First-principles data

compound; symmetry; system; method; remark; result
Al5N4P; Imm2; -; PET-OMAD-S (machine-learned potential); -; lowest zone-center optical phonon frequency (negative if imaginary) 160.9 cm⁻¹
Y2PdSn; Amm2; -; DFT-r2SCAN; -; bulk resistivity at room temperature 52 μΩ cm
ZrPtS3Te; P3m1; +0.5% (0001) biaxial strain; SG4; doubtful: the gap is so narrow that the bands may be crossed or inverted; calculated E_g (direct) 0.564 eV
SrSn4Se2S3; Immm; -; DFT-PBEsol; -; lowest zone-center optical phonon frequency (negative if imaginary) -75.76 cm⁻¹